formula	symmetry	theory	remark	result
Au2CaGe2	I4/mmm	r2SCAN meta-GGA	-	unscreened plasma frequency 5.84 eV; RMS Fermi velocity 9.80 ×10⁵ m/s; ρλ 14.4 ×10⁻¹⁶ Ω m²; smallest principal plasma frequency 5.24 eV; Drude plasma energy (maximum over directions) 6.87 eV; ρλ product along the best axis 10.9 ×10⁻¹⁶ Ω m²
LiNiIrF6	P42nm	r2SCAN+U	-	⟨V_Bader⟩(Li) 2.9 Å3; ⟨V_Bader⟩(Ni) 8.8 Å3; ⟨V_Bader⟩(Ir) 13.9 Å3; ⟨V_Bader⟩(F) 12.5 Å3
PaSc2NaS6	R3	HSE06 hybrid DFT	-	theoretical VBM–CBM gap 2.97 eV
ordered Cs0.5K0.5MnCl3	C2/c	r2SCAN+U+rVV10	-	⟨V_Bader⟩(Cs) 38.6 Å3; ⟨V_Bader⟩(K) 20.6 Å3; ⟨V_Bader⟩(Mn) 14.5 Å3; ⟨V_Bader⟩(Cl) 37.1 Å3
Cs2RaP2O6	R-3m	r2SCAN meta-GGA	-	average electron effective mass 0.60 m_e
Pt4ZrSc5	P4/mmm	r2SCAN meta-GGA	-	mean Bader effective charge QB of Sc 1.57 e; mean Bader effective charge QB of Zr -0.73 e; mean Bader effective charge QB of Pt -1.78 e
Pt6Mg2B	Fm-3m	r2SCAN meta-GGA	metallic, and in good metals electrons carry most of the heat	carrier thermal conductivity at 300 K according to the Wiedemann–Franz law 37 W/(m·K); B/G ratio 3.21; longitudinal wave speed cL 4.32 km s⁻¹; transverse wave speed cT 2.03 km s⁻¹; average sound velocity 2.28 km s⁻¹; Debye temperature (ΘD) 277 K; minimum lattice thermal conductivity 0.78 W/(m·K)
RhPd2Se2	Ibam	r2SCAN meta-GGA	-	⟨V_Bader⟩(Pd) 16.8 Å3; ⟨V_Bader⟩(Rh) 14.9 Å3; ⟨V_Bader⟩(Se) 18.4 Å3
Ga2ZnAu4Ca	R-3m	r2SCAN meta-GGA	-	Au 5d PDOS per atom integrated over occupied states 9.7; mean energy of the filled gold 5d states measured from the Fermi level -4.94 eV; Zn 3d PDOS per atom integrated over occupied states 10; mean energy of the filled zinc 3d states measured from the Fermi level -7.89 eV; Ga 4s PDOS per atom integrated over occupied states 1.5; mean energy of the filled gallium 4s states measured from the Fermi level -6.34 eV
CdSn2O2BrCl	Cm	r2SCAN+rVV10	-	Cd 4d PDOS per atom integrated over occupied states 10; mean energy of the filled cadmium 4d states measured from the valence band edge -7.82 eV; Sn 5s PDOS per atom integrated over occupied states 1.7; mean energy of the filled tin 5s states measured from the valence band edge -4.26 eV; Sn 5p PDOS per atom integrated over occupied states 1.2; mean energy of the filled tin 5p states measured from the valence band edge -2.94 eV
AgTaO5Se	Pbcm	r2SCAN meta-GGA	-	principal component of the electric field gradient at the silver site 6.77 ×10²¹ V/m²; Ag quadrupolar asymmetry parameter ηQ 0.70; principal component of the electric field gradient at the tantalum site -22.5 ×10²¹ V/m²; Ta quadrupolar asymmetry parameter ηQ 0.14; absolute value of the nuclear quadrupole coupling constant of tantalum 1723 MHz; highest zero-field quadrupole resonance frequency of the Ta nuclei 369 MHz
Sn3Mg	I4/mmm	r2SCAN meta-GGA	-	Sn 5s partial density of states at the Fermi level per eV per Sn atom 0.094; Sn 5p partial density of states at the Fermi level per eV per Sn atom 0.46